gas-phase reaction Nb(CH3O)5 → NbO(CH3O)4 + CH3; PBE0-D3(BJ) (remark: not checked against measurements); reaction enthalpy at 298 K 342.7 kJ/mol; ΔS_rxn (298 K, 1 bar) 176 J/(mol K)
gas-phase reaction MoO2(acac)2 → MoO2(CH3C(O)CHC(CH2)O) + Hacac, Hacac: acetylacetone (enol), acac: acetylacetonate; CCSD(T)//PBE0-D3(BJ) (remark: not checked against measurements); reaction enthalpy at 298 K 200.1 kJ/mol
oxidative addition reaction Co(CO)₂(NO) + CH₃OH → CoH(CH₃O)(CO)₂(NO) in the gas phase; PBE0-D3(BJ)//ωB97X-D3(BJ) (remark: the same calculation in ωB97M-V missed its lab check on transition metals' reaction enthalpies; spin-contaminated; a species has a lower, rearranged form; the path may end in a higher isomer of the product); enthalpy of reaction at 298 K 93.9 kJ/mol
gas-phase reaction SiI4 → SiI2 + I2; r²SCAN-D4//PBE0-D3(BJ) (remark: not checked against measurements); reaction enthalpy at 298 K 282.9 kJ/mol
gas-phase oxidative addition CoCp(CO) + CH3OH → CoH(CH3O)Cp(CO); ωB97M-V//ωB97X-D3(BJ) (remark: this method missed its lab check on transition metals' reaction enthalpies); enthalpy of reaction at 298 K 48.0 kJ/mol; Gibbs free energy of reaction at 100 °C and 1 bar 116.3 kJ/mol; Gibbs free energy of reaction at 200 °C and 1 bar 135.0 kJ/mol; Gibbs free energy of reaction at 300 °C and 1 bar 153.5 kJ/mol; Gibbs free energy of reaction at 400 °C and 1 bar 171.9 kJ/mol
gas-phase reaction between AlH(CH₃)₂ and OH yielding Al(CH₃)₂ and H₂O by abstraction; PBE0-D3(BJ)//ωB97X-D3(BJ); enthalpy of reaction at 298 K -141.8 kJ/mol
gas-phase reaction SiBrCl3 → SiCl3 + Br; rev-vdW-DF2//PBE0-D3(BJ); reaction enthalpy at 298 K 361.6 kJ/mol
gas-phase reaction Zr(MeCp)2Me(OMe) + H2O → Zr(MeCp)Me(OH)(OMe) + MeCpH; CCSD(T)//PBE0-D3(BJ) (remark: not checked against measurements); reaction enthalpy at 298 K 31.8 kJ/mol